Ba$_5$Ru$_2$O$_9$Cl$_2$ in P6$_3$/mmc, no. 194 was studied in r²SCAN, where its d$_{NN}$(Ru–O) equals 1.87 Å, its d$_{NN}$(Ba–O) equals 2.54 Å and its d$_{NN}$(Ba–Cl) equals 3.14 Å. Ta2RhCu in P4mm was studied in r²SCAN, where its enthalpy of formation equals -0.25 eV per atom. Li(NH3)I in Cmc21 was studied in r2SCAN+rVV10, where its dE_g/dP equals 206 meV/GPa, its theoretical V(dE_g/dV) equals -2.79 eV, its theoretical direct-gap volume deformation potential a$_V$ equals -2.79 eV and its inverse volume compressibility equals 13.6 GPa. Within r2SCAN+rVV10, La$_3$AsTe$_2$ in C2/m, no. 12 is found to have a d$_{NN}$(La–As) of 3.04 Å and a d$_{NN}$(La–Te) of 3.19 Å. Within r²SCAN, TaFe4Ga in F-43m is found to have an elastic shear modulus of 92.6 GPa, an E-modulus of 233 GPa, a Poisson's ratio of 0.26, a mass per unit volume of 10.2 g/cm^3, an inverse volume compressibility of 159 GPa and a universal elastic anisotropy index of 0.17. Within r2SCAN shifted to the HSE06 gap, K$_3$ReCl$_2$F$_6$ in C2/m, no. 12 is found to have a refractive index at 589 nm at 4° to the c axis of 0.77, a refractive index n at 31° from [010] (λ = 589 nm) of 1.54 and a principal refractive index at 589 nm (30° from a) of 1.58. NdMoO$_4$Cl in Pbam, no. 55 was studied in r²SCAN, where its electron effective mass along c equals 1.6 m₀ and its effective electron mass in the a direction equals 1.7 m₀. MgMnF$_6$ in P$\bar{3}$1c, no. 163 was studied in r2SCAN+U, where its d$_{NN}$(Mn–F) equals 1.81 Å and its d$_{NN}$(Mg–F) equals 2.00 Å. BaPd$_2$InSn in P4/nmm, no. 129 was studied in r²SCAN, where its C$_{abs}$/V of a small sphere in water (400–700 nm) equals 34 μm²/μm³ and its C$_{abs}$/V of a small sphere in water (700–1350 nm) equals 5.6 μm²/μm³. Within r²SCAN, Mg$_2$RhAl$_6$ in P$\bar{3}$m1, no. 164 is found to have a reflectance at a wavelength of 450 nm of 62 %, a reflectance at a wavelength of 550 nm of 63 %, a reflectance at a wavelength of 633 nm of 64 % and a reflectance at a wavelength of 650 nm of 65 %. Within r2SCAN+rVV10, LaInAs in P4/nmm is found to have a ⟨ε$_2$^inter⟩ (800–2500 nm) of 12. Within HSE, NH$_4$AgWS$_4$ in I$\bar{4}$, no. 82 is found to have a theoretical bandgap of 2.46 eV. Y2PCl2 in P-3m1 was studied in r2SCAN+rVV10, where its CIE L* equals 51, its a* (CIELAB colour) equals -9, its color parameter b* equals -12 and its chroma C* equals 15. Within r²SCAN, Na$_2$Pd(SO$_4$)$_2$ in P$\bar{1}$, no. 2 is found to have a V/N of 13.6 Å^3/atom. Within r²SCAN, Y$_6$GaS$_5$ in C2/m, no. 12 is found to have an unscreened plasma frequency of 4.28 eV, an rms Fermi velocity ⟨v_F²⟩^(1/2) of 6.95 ×10⁵ m/s, a figure of merit ρ$_{0λ}$ of 19.1 ×10⁻¹⁶ Ω m², a smallest principal plasma frequency of 4.16 eV, a Drude plasma energy (maximum over directions) of 4.45 eV and a resistivity × MFP along the best axis of 18.3 ×10⁻¹⁶ Ω m². Within r²SCAN, AgZnAl$_4$ in C2/m, no. 12 is found to have a ρλ along the worst axis of 8.60 ×10⁻¹⁶ Ω m². Within r2SCAN+rVV10, AgCuIn2Se4 in I-42m is found to have an average Ag Bader charge of 0.29 e, an average Cu Bader charge of 0.42 e, an average In Bader charge of 1.12 e and an average Se Bader charge of -0.74 e. Within r2SCAN+rVV10, Nb$_3$WTe$_6$Se$_2$ in Imm2, no. 44 is found to have a Te 5p orbital occupancy per atom of 4.1, a band center ε_5p − E$_F$ of occupied Te states of -2.76 eV, a Se 4p orbital occupancy per atom of 4.3 and a band center ε_4p − E$_F$ of occupied Se states of -3.48 eV. Within r²SCAN, TiVCP in P$\bar{6}$m2, no. 187 is found to have a C$_{abs}$/V of a small sphere in water (400–700 nm) of 13 μm²/μm³ and a C$_{abs}$/V of a small sphere in water (700–1350 nm) of 4.2 μm²/μm³. Within r2SCAN+U, Pb$_2$CdPuO$_6$ in C2/m, no. 12 is found to have a Pb 6s orbital occupancy per atom of 1.8, a centroid of the occupied Pb 6s PDOS (E$_{VBM}$ = 0) of -5.38 eV, a Pb 6p orbital occupancy per atom of 0.9, a centroid of the occupied Pb 6p PDOS (E$_{VBM}$ = 0) of -2.64 eV, a Cd 4d orbital occupancy per atom of 9.9 and a centroid of the occupied Cd 4d PDOS (E$_{VBM}$ = 0) of -6.76 eV. Within r2SCAN+U, Ni2PtF8 in C2/m is found to have a second-order elastic constant C$_{11}$ of 149 GPa, a second-order elastic constant C$_{12}$ of 42.5 GPa, a second-order elastic constant C$_{13}$ of 55.4 GPa, a second-order elastic constant C$_{22}$ of 172 GPa, a second-order elastic constant C$_{23}$ of 53.5 GPa and a second-order elastic constant C$_{33}$ of 143 GPa. CoFePaO$_6$ in P4$_2$nm, no. 102 was studied in r2SCAN+U, where its effective density of states for holes at T = 300 K equals 9.8e+19 cm⁻³, its valence-band separation E$_{v1}$ − E$_{v2}$ within the VBM spin channel equals 0.00 eV and its absolute energy difference between the majority- and minority-spin VBMs equals 0.16 eV. Within r2SCAN+rVV10, CaLa$_2$N in P$\bar{3}$m1, no. 164 is found to have an elastic shear modulus of 16.1 GPa, an E-modulus of 42.5 GPa, a Poisson's ratio of 0.32, a mass per unit volume of 4.61 g/cm^3, an inverse volume compressibility of 38.3 GPa and a universal elastic anisotropy index of 3.9. Within r²SCAN, LuBi(BO$_3$)$_2$ in R$\bar{3}$, no. 148 is found to have a d$_{NN}$(B–O) of 1.38 Å, a d$_{NN}$(Lu–O) of 2.22 Å and a d$_{NN}$(Bi–O) of 2.39 Å. Within r²SCAN, Hf$_5$MnFe$_4$ in P4/mmm, no. 123 is found to have a mean Bader basin volume V$_{Bader}$ of Hf of 14.3 Å^3, a mean Bader basin volume V$_{Bader}$ of Mn of 17.7 Å^3 and a mean Bader basin volume V$_{Bader}$ of Fe of 17.1 Å^3. La$_8$Si$_3$Te$_4$S in R$\bar{3}$m, no. 166 was studied in r2SCAN+rVV10, where its ρλ along the worst axis equals 36.8 ×10⁻¹⁶ Ω m². TlMnTiCl6 in Cc was studied in r2SCAN+U+rVV10, where its net magnetization equals 0.67 Bohr magnetons per atom. Within r²SCAN, BaNi$_3$Si$_2$ in P6$_3$/mmc, no. 194 is found to have an unscreened plasma frequency of 4.75 eV, an rms Fermi velocity ⟨v_F²⟩^(1/2) of 4.93 ×10⁵ m/s, a figure of merit ρ$_{0λ}$ of 12.4 ×10⁻¹⁶ Ω m², a smallest principal plasma frequency of 1.40 eV, a Drude plasma energy (maximum over directions) of 5.74 eV and a resistivity × MFP along the best axis of 8.76 ×10⁻¹⁶ Ω m². Within r2SCAN+U, monoclinic Li$_3$VF$_6$ is found to have a valence-band separation E$_{v1}$ − E$_{v2}$ within the VBM spin channel of 0.00 eV. LiTi$_2$N$_3$ in Immm, no. 71 was studied in r2SCAN shifted to the HSE06 gap, where its n$_∞$ equals 3.38, its optical dielectric constant equals 11.4, its refractive index at 589 nm equals 4.25, its birefringence in the long-wavelength limit equals 0.323, its double refraction for 589 nm light equals 0.704 and its direct-transition absorption onset at α = 1 × 10⁴ cm⁻¹ equals 1.85 eV. CeNi3 in P63/mmc was studied in r²SCAN, where its mean Bader basin volume V$_{Bader}$ of Ce equals 18.1 Å^3 and its mean Bader basin volume V$_{Bader}$ of Ni equals 12.8 Å^3. double perovskite La$_2$CoRuO$_6$ was studied in r2SCAN+U, where its K/μ equals 3.09, its longitudinal elastic wave velocity (v$_l$) equals 5.80 km s⁻¹, its sound velocity v$_T$ (shear mode) equals 2.76 km s⁻¹, its Debye sound velocity v$_D$ equals 3.10 km s⁻¹, its Debye characteristic temperature equals 398 K and its amorphous limit of the lattice thermal conductivity equals 1.2 W m⁻¹ K⁻¹.